Calculated properties

## isolated system of one neutral phosphorus atom and one neutral mercury atom, lowest electronic state found
scalar-relativistic r2SCAN results
energy spacing of the two most stable electronic configurations identified at an interatomic distance of 2.2 Å: 0.16 eV
energy spacing of the two most stable electronic configurations identified at an interatomic distance of 2.4 Å: 0.55 eV
energy spacing of the two most stable electronic configurations identified at an interatomic distance of 2.6 Å: 0.88 eV

## gas-phase abstraction Ru(PhEt)(chd) + H → Ru(cyclo[CH2CHCHCHCHCH])(PhEt) + H2, PhEt: ethylbenzene, chd: 1,3-cyclohexadiene
PW6B95-D3(BJ)//ωB97X-D3(BJ) results
remark: the same calculation in ωB97M-V missed its lab check on transition metals' reaction enthalpies
enthalpy change of the reaction at 298 K: -83.4 kJ mol⁻¹

## a-SiO2 slab with 4.1 surface OH per nm², reaction Ru(acac)2(CO)2 → Ru(acac)2(CO)* + CO (Ru(acac)2(CO)2 = bis(acetylacetonato)dicarbonylruthenium) at a full inhibitor layer of acetic acid (bound by AcOH + OH* → C2H3O2* + H2O; 3.4 per nm²), 1.45 nm² cell, gas at 10 Pa
transition-state theory on ωB97M-V//r2SCAN+rVV10 results
remark: not checked against measurements; an unconfirmed saddle; crowded by its periodic images; one patch of a glass that a learned potential made; the separated products may be too high; the slab has a lower form; with estimated vibrations
log10 of the net rate per site in s⁻¹ at 150 °C, ignoring competing reactions: -11.3
log10 of the net rate per site in s⁻¹ at 250 °C, ignoring competing reactions: -9.9
log10 of the net rate per site in s⁻¹ at 350 °C, ignoring competing reactions: -8.9

## Si2H6 on an unpassivated Si0.5Ge0.5(100) film surface, buckled dimers, primitive (2×2) reconstruction, coverage 0.82 per nm², intact
r2SCAN+rVV10 results
remark: one random arrangement of the alloy; at best metastable, as a reacted form is lower in r2SCAN+rVV10
shortest bond from adsorbate H to surface Si: 1.79 Å
largest change in Si-H bond length on adsorption: 0.074 Å
maximum adsorption-induced Si–Si bond length change: 0.006 Å

## amorphous InGaZnO4 surface with OH at an areal density of 6.9 nm⁻², Ga atom (in C2H6Ga; bonded to 2 C, and to 2 O of the surface) of reacted GaMe3 (split into C2H6Ga (on O) and CH3 (on Ga)), coverage 0.86 per nm²
HSE06 ΔSCF on r2SCAN+rVV10 geometries results
remark: its lab check passed, but had no case like this; one small patch, and a learned potential made the glass; the surface is metastable, as it has a lower form; its calibration, in a metal, may not carry over; other products may be lower
Ga 2p3/2 BE (vs. E_vac of the adsorbate-free surface, one-point calibration to experiment): 1121.82 eV

## iridium in place of an tantalum atom in amorphous Ta4N5, mean over sites
RPBE on r2SCAN geometries results
remark: not checked against measurements; a learned potential made the glass; some hops differ from the host atom's; sites were chosen for an easy hop of the host's atom
Eb(solute–V_Ta), neighbouring pair, positive for attraction: -0.82 eV
vacancy-hop activation energy relative to Ta self-diffusion (migration barrier difference minus binding energy): 0.64 eV

## Ti(CH3NCH2) adsorbed on Al-terminated γ-TiAl(110)
rev-vdW-DF2 results
r(Ti–N) within the adsorbate: 2.07 Å
maximum C–N bond distance in the adsorbate: 1.46 Å

## amorphous oxide of In and Ga in the atomic ratio 1:2, O atom (bonded to 1 In and 2 Ga; 3.42 Å from the defect) at interstitial H (charge +1; as a hydroxyl; nearest metals Ga at 2.4 Å, In at 2.5 Å, Ga at 2.6 Å, In at 2.7 Å and Ga at 2.8 Å)
HSE06 on r2SCAN geometries results
remark: such values missed their lab check; a learned potential made the glass
¹⁷O quadrupolar coupling constant C_Q: 5.08 MHz

## free-standing (001) slab of polar orthorhombic (Pca21) ZrO2 with 4 cation layers, polar axis c, 1×2 cell, with 1 × (O²⁻ added on the positive face and O²⁻ taken off on the negative face) per 53 Å² cell
LDA on r2SCAN+rVV10 geometries results
remark: not checked against measurements
bulk energy of the parent phase with respect to monoclinic P21/c bulk: 40.1 meV per cation

## surface reaction CH3NC(CH2)NCH3* + O* ⟶ CH3NC(CH2)NCH2* + OH* on the Ru(10-11) slab
harmonic transition-state theory on rev-vdW-DF2 results
remark: this method missed its lab check on barriers
log10 of the forward rate constant in s⁻¹ at 200 °C, per site at unit coverages: -0.4
log10 of the forward rate constant in s⁻¹ at 300 °C, per site at unit coverages: 1.9
log10 of the forward rate constant in s⁻¹ at 400 °C, per site at unit coverages: 3.5
log10(k_rev/s⁻¹) at 300 °C, per site at unit coverages: 4.9

## the gas-phase dissociative ionization e⁻ + iPrNH2 → NHiPr⁺ (rearranged) + H + 2 e⁻, parent molecule: isopropylamine
CCSD(T)//ωB97X-D3(BJ) results
thermochemical onset at 0 K: 9.14 eV

## the reaction Ru(tmm)(CO)* → Ru(tmm)* + CO* on Al-terminated RuAl(100), tmm: trimethylenemethane
RPBE//rev-vdW-DF2 results
remark: this method puts whole depositions too far uphill
reaction energy with each species adsorbed separately: 1.22 eV

## rutile-type TiO2 with 1 substitutional Al on the Ti sublattice and 1 interstitial H per 8-formula-unit cell, lowest arrangement found, (101) film clamped to the lattice of IrO2, space group P1, the ideal rutile cell's axes, single domain at 0 K and fixed strain
r2SCAN+rVV10 with PBEsol's Born charges and ε∞ results
remark: this method missed its lab check; for one orientation of the dopants; the cell is polar, so this may be a frozen ferroelectric's response; undoped rutile TiO2 comes out much too soft
lowest principal static dielectric constant: 69.4
middle eigenvalue of ε_static: 119
highest principal value of the static permittivity tensor: 146

## wurtzite AlN (P63mc), Mg on Al's site next to Si on Al's site, in its lowest form at each charge
HSEsol results
remark: not checked against measurements
relaxation volume in charge state +1 with the Fermi level at the valence band maximum: 1.6 Å^3
relaxation volume (charge state +1, electron reservoir at the CBM): 8.4 Å^3
gradient of formation energy against tensile biaxial strain, (001) plane, charge +1, p-type limit (EF at VBM): 3 meV/%
strain derivative of the defect formation energy for uniaxial stress along [100] (tensile strain positive), charge state +1, EF at the VBM, minimum over defect orientations: -8 meV/%
max. dE_f/dε over orientations (uniaxial stress ∥ [100], tensile ε > 0, q = +1, EF = E_VBM): 6 meV/%

## gas-phase dissociation Hacac⁻ → CH3C(O)CHC(CH2)OH + H⁻, parent molecule: acetylacetone (enol)
ωB97M-V//ωB97X-D3(BJ) results
remark: not checked against measurements; more diffuse functions might bind the anion more; the ion is at best metastable; a dipole-bound anion wouldn't show in this basis
dissociation energy (T = 0 K): 2.94 eV

## Si52N56H16 model of Si-rich a-SiN:H with 13% hydrogen content, reaction Si-N + H2 → Si-H + H-N of one molecule with one Si-N bond, at one 1.79 Å bond picked for a low transition state, with the attacked Si bonded to 2 N and 2 Si, and the leaving N to 3 Si at angles of 112° and 115° to the bond
r2SCAN+rVV10 results
remark: the glass is a bond-switching model; the attacked bond doesn't fully break
ΔE_ZPE at the TS (vs. free gas + empty glass): 0.09 eV
zero-point energy correction to the reaction energy (relative to the free gas and the empty glass): 0.26 eV

## gaseous SiCl3(NHMe2), name: trichloro(dimethylamine)silicon
ωB97M-V//ωB97X-D3(BJ) results
remark: not checked against measurements
adiabatic ionization potential: 4.93 eV

## interstitial-type B defect in an electrode/dielectric/electrode stack of Ru(0001) and amorphous HfO2, 1.5 Å from the electrode's outer plane at interface 1, 10.5×10¹³ per cm²
r2SCAN meta-GGA results
remark: one site in one model; not checked against measurements
formation energy at the electrode's Fermi level (against α-rhombohedral B): -1.09 eV

## gaseous InMe3(PMe3), name: trimethyl(trimethylphosphine)indium
ωB97X-D3(BJ) results
r(In-C) (center to ligand): 2.175 Å
interatomic distance d(In-P): 2.648 Å
C-In-C bond angle: 118 degrees
C–In–P angle: 98 degrees

## asymmetric coincidence boundary in fcc Cu (Σ27, 35.4°, (1 -4 1)∥(-11 -4 5)) with an O interstitial, site ranked 83 of 91 from the most stable by a learned potential, 1.23 solute atoms per nm²
PBEsol + Landauer transport results
remark: the same calculation in r2SCAN missed its lab check on pure metals' clean boundaries
solute contribution to the specific grain boundary resistance: 0.128 fΩ m²
ASR (area-specific resistance): 0.295 fΩ m²
mean electron reflectance: 25.1 %
specific Landauer conductance (per unit area): 0.8493 ×10¹⁵ S/m²

## Ti(N(CH3)2)2CpN adsorbed on N/Ti-terminated TiN(100)
RPBE//rev-vdW-DF2 results
remark: the same calculation in rev-vdW-DF2 missed its lab check
ΔE_form (ref. Ti(s), CH4(g), NH3(g), H2(g)): 10.60 eV

## polar orthorhombic (Pca21) ZrO2 with Ti on 6.25% of the cation sites, (111) film at -3% biaxial strain, one quasi-random Zr30Ti2O64 cell, uniform polarization reversal with oxygen crossing the cation planes, through Pbcm
r2SCAN+rVV10 results
remark: not checked against measurements
activation barrier for ferroelectric switching: 85.7 meV per formula unit
energy of the polarization-reversed state with respect to the starting state, for a fixed dopant arrangement: -5.8 meV per formula unit
switched charge density along c divided by two (Ps): 64.5 μC/cm2
out-of-plane spontaneous polarisation: 38.9 μC/cm2

## fluorinated hexagonal La2O3(0001), with 15.0 F per nm², surface F atom (bonded to 3 La; 0.2 Å below the surface's top heavy atom; one of 10 alike)
r2SCAN on r2SCAN+rVV10 geometries results
remark: one of several forms of this termination; the surface is metastable, as it has a lower form; a little less sure, as it converged slowly
final-state Bader charge of F, including the core-hole charge: -0.01 e

## otherwise clean mixed-dimer InP(001)-(2×4) surface, reaction C2H5* → C2H5(g) (desorption of a radical) at a surface In atom, a neighbouring P bears nothing, 2.77 nm² cell
r2SCAN+rVV10 results
remark: not checked against measurements
calculated desorption energy: 0.92 eV

## the aqueous cleavage of the Si-N bond of SiF3-NHSiH3 (a cluster model of silicon nitride) by OH⁻, 3 further explicit waters, etchant at 1 mol/L, associative path
DLPNO-CCSD(T)/CBS//B3LYP-D4 plus ωB97M-V/SMD solvation results
remark: this method missed its lab check; in ωB97M-V/SMD it lies below a neighboring minimum, so is no barrier from that side
Gibbs free energy of TS3 (H transfer) relative to the separated reactants at 25 °C: -14.5 kJ mol⁻¹

## MFM capacitor of tetragonal (P4mm) KNbO3 (001) with its TiC(001) top and bottom electrodes shorted, 17 cation planes thick, ending in KO, rock-salt TiC strained to fit the film, abrupt single-domain model
r2SCAN+rVV10 results
remark: the same calculation in HSE06 missed its lab check; the electrode is strained by up to 8.1%; sensitive to the k-mesh; carriers spilled into the film in r2SCAN+rVV10, so barriers and fields reflect a pinned band edge, not the interface
EC − EF at the interface that the polarisation points away from: 0.25 eV
φBn at the interface where P points from the film into the electrode: -0.51 eV
p-type SBH (polarization away from the interface): 1.72 eV
hole Schottky barrier height with polarization pointing toward the interface: 2.48 eV

## a Ga dangling bond (backed by two As and one O) near the interface of Al2O3 on Ga-terminated GaAs(001), 0.8 Å into the GaAs from interface 1, the upper cation-terminated (001) face of GaAs against Al2O3, total charge 0, reaction: Ga-H + H′2 → Ga-H′ + HH′
r2SCAN+rVV10 results
remark: one path at one site in one model; the start was held apart, and is no minimum; not checked against measurements
ΔE = E_final − E_initial: -1.02 eV

## Rh(c-CCH2CH2CHCHCH2CH2CH)* → Rh* + c-CCH2CH2CHCHCH2CH2CH* on Rh(211)
harmonic transition-state theory on RPBE//rev-vdW-DF2 results
remark: DFT didn't follow the whole path; the saddle is mainly another motion than the bond's breaking
log10(kf/s⁻¹) at 200 °C: -7.0
log10(kf/s⁻¹) at 300 °C: -3.5
log10(kf/s⁻¹) at 400 °C: -1.1
log10(k_rev/s⁻¹) at 300 °C, per site at unit coverages: -0.2

## dangling bond on a Ga atom back-bonded to two Sb and one O, near the interface between Al2O3 and GaSb(001) terminated by Ga, 0.2 Å into the GaSb from interface 1, the upper cation-terminated (001) face of GaSb against Al2O3, total charge 0, reaction: Ga• + H2 → Ga-H + H
r2SCAN meta-GGA results
remark: one path at one site in one model; the released atom ends up bonded, not free; not checked against measurements
relative energy of the initial state (zero: separated neutral dangling bond and H2 gas molecule): 0.21 eV
apparent activation energy relative to the separated neutral dangling bond and gas-phase H2: 1.45 eV
E(separated products) − E(separated reactants): 1.73 eV

## rutile TiO2 with 2 Sc for Ti and 1 W for Ti in 8 formula units, lowest arrangement found, stress-free, space group Imm2, the ideal rutile cell's axes a ≤ b
GGA-PBEsol results
remark: not checked against measurements; the cell is polar, so this may be a frozen ferroelectric's response; undoped rutile TiO2 comes out much too soft; includes local shifts around the defects
formal-charge ionic polarization: 3.7 μC/cm2

## gaseous Si(CH2tBu)Cl3, name: trichloro(neopentyl)silane
ωB97M-V//ωB97X-D3(BJ) results
ΔE_relax (cation, neutral geometry → cation geometry): -0.79 eV

## gas-phase dissociation LaH(OMe)2⁺ (rearranged) → La(OMe)2 + H⁺
ωB97M-V//ωB97X-D3(BJ) results
remark: not checked against measurements
dissociation energy (T = 0 K): 9.36 eV